Computed values

Q: What does r2SCAN+D3(BJ) give for Sn3S2Se2Te2 (P3m1)?
A: The heat of formation is -0.33 eV/atom.